Computed values

r2SCAN run on sodium osmium oxide Na3Os2O7 (I4/mmm, no. 139) finished: net moment = 0.00 μB/atom
PBE run on Ag1 Bi1 Cl2 S1 (Cmcm, no. 63) finished: net moment = 0.00 μB/atom
HSE06 run on F3 Li4 Lu1 O2 (R3m, no. 160) finished: net moment = 0.00 μB/atom
r2SCAN+rVV10 run on KCrO3F (Cc) finished: net moment = 0.00 μB/atom
r2SCAN+rVV10 run on Mo1 O5 P1 (P4/n, no. 85) finished: net moment = 0.00 μB/atom
r2SCAN run on Mn3Sn2 intermetallic (Pnma, no. 62) finished: net moment = 2.12 μB/atom
r2SCAN run on chromium ruthenium phosphide CrRuP (Pnma, no. 62) finished: net moment = 0.00 μB/atom
r2SCAN+D4 run on mercury(I) tellurite (Pma2, no. 28) finished: net moment = 0.00 μB/atom
PBE run on strontium sulfite (P21/m, no. 11) finished: net moment = 0.00 μB/atom
r2SCAN run on hollandite titanium dioxide (I4/m, no. 87) finished: net moment = 0.00 μB/atom
r2SCAN run on Zr2Cu6Be11 intermetallic (R3m, no. 160) finished: net moment = 0.00 μB/atom
r2SCAN run on sodium hexafluoroscandate (R3, no. 146) finished: net moment = 0.00 μB/atom
r2SCANh run on zinc-blende AlP (F-43m) finished: net moment = 0.00 μB/atom
r2SCAN+rVV10 run on ThSnBr6 (P-6) finished: net moment = 0.00 μB/atom
r2SCAN+rVV10 run on mercury cadmium selenide HgCdSe2 (I-42d, no. 122) finished: net moment = 0.00 μB/atom
r2SCAN+rVV10 run on YMn4Pt2Ge2 (I4/mmm) finished: net moment = 0.00 μB/atom
r2SCAN+U run on manganese palladium fluoride MnPdF4 (Pmn21, no. 31) finished: net moment = 0.00 μB/atom
r2SCAN+rVV10 run on radium chromium fluoride RaCrF6 (R-3m, no. 166) (remark: the magnetic order is undecided) finished: net moment = 0.25 μB/atom
r2SCAN run on potassium lithium telluride KLi3Te2 (P4/nmm, no. 129) finished: net moment = 0.00 μB/atom
r2SCAN run on scandium tantalum nitride Sc3Ta2N4 (P-3m1, no. 164) finished: net moment = 0.00 μB/atom
r2SCAN run on rhenium nickel silicide Re2Ni3Si (P63/mmc, no. 194) finished: net moment = 0.00 μB/atom
r2SCAN run on D022-scandium trialuminide finished: net moment = 0.00 μB/atom
r2SCAN+U run on F8 Fe2 Mn3 O2 (P21, no. 4) (remark: the magnetic order is undecided) finished: net moment = 0.00 μB/atom
r2SCAN+rVV10 run on lithium copper tantalum selenide LiCu2TaSe4 (I-42m, no. 121) finished: net moment = 0.00 μB/atom
r2SCAN run on Li2ZnSn intermetallic (F-43m, no. 216) finished: net moment = 0.00 μB/atom
PBE run on YFe2Ni2 intermetallic (I4/mmm, no. 139) finished: net moment = 1.23 μB/atom
PBE run on DyPtAuIn intermetallic (R-3m, no. 166) (remark: 4f moments left out) finished: net moment = 0.00 μB/atom
PBE run on tin monoxide (R-3, no. 148) finished: net moment = 0.00 μB/atom
r2SCAN run on Fe8Rh3Al intermetallic (Pm, no. 6) finished: net moment = 2.05 μB/atom
PBE run on UAs2 (Fm-3m) finished: net moment = 0.00 μB/atom
r2SCAN run on lithium ozonide (Imm2, no. 44) finished: net moment = 0.00 μB/atom
r2SCAN+D3 run on Ca(OH)2 (Pca21) finished: net moment = 0.00 μB/atom